First-principles data

Compound, Symmetry, Method, Resistivity from phonons at 300 K (along c) [μΩ cm], Electron-phonon coupling constant λ, lab value
beryllium (Be), "P63/mmc, no. 194", DFT-r2SCAN, 3.902, 0.168, "resistivity = 3.58 μΩ cm (hexagonal, single crystal, along c, 273 K), electron–phonon coupling constant = 0.24 (crystalline state)"